{"compound": "Fe2Ga2S5", "space_group": "P-3m1", "method": "r2SCAN", "remark": "not the ground state", "max. atomic spin moment ms [Bohr magnetons]": 3.480}
{"compound": "Cs2KCuF6", "space_group": "Fm-3m", "system": "-2.4% biaxial strain in the (111) plane, other dimensions held", "method": "PBEsol+D3(BJ)", "max. atomic spin moment ms [Bohr magnetons]": 1.129}
{"compound": "monoclinic ordered GdInSe2.5S0.5", "space_group": "Cm", "method": "rev-vdW-DF2+U", "max. atomic spin moment ms [Bohr magnetons]": 6.873}
{"compound": "cubic HfMnF6", "space_group": "Fm-3m", "method": "HSE06", "max. atomic spin moment ms [Bohr magnetons]": 4.491}
{"compound": "Na3EuBi2S6", "space_group": "C2/m", "method": "HSE06", "max. atomic spin moment ms [Bohr magnetons]": 6.127, "NaEuS2–NaBiS2 mixing energy (R-3m endmembers as reference) [meV per atom]": -1.873}
{"compound": "trigonal CuSrLiF6", "space_group": "P312", "method": "HISS", "max. atomic spin moment ms [Bohr magnetons]": 1.367}
{"compound": "orthorhombic CuCo3Ti4", "space_group": "Pmmm", "system": "strained +4.5% in shear between [100] and [010]", "method": "PBEsol+SOC", "remark": "doubtful: the result may owe much to the strain of another method's geometry", "max. atomic spin moment ms [Bohr magnetons]": 0.634}
{"compound": "MnGa2Sn6", "space_group": "P-62m", "method": "PBEsol", "remark": "not the ground state", "max. atomic spin moment ms [Bohr magnetons]": 2.496}